DFT results

r²SCAN run on Y5RhPd4 (P4/mmm, no. 123), (101) surface, 6.8 Å thick layer finished: work function = 3.6 eV
HSEsol run on CuSn4 (P4/nbm, no. 125), (101) surface, 6.4 Å thick layer finished: work function = 4.3 eV
HSE06 run on Nb2Co, (101) film, about 10 Å thick, with Mn for the outermost Co finished: work function = 4.2 eV
PBEsol run on Sc3Ru2Co, (110)-oriented film, film thickness ~9 Å, {110}-oriented with respect to the parent cubic axes, Rh in place of the outermost Co finished: work function = 4.1 eV